Computed values

Compound  System  Method  Remark  ¹⁷O C_Q [MHz]
low-density amorphous structure of InGaZnO4 at 4.75 grams per cubic centimetre  O atom (bonded to 1 In, 1 Ga and 1 Zn at 1.78 to 2.16 Å), defect-free, quenched sample 8  HSE06 on r2SCAN geometries  such values missed their lab check; a learned potential made the glass  4.92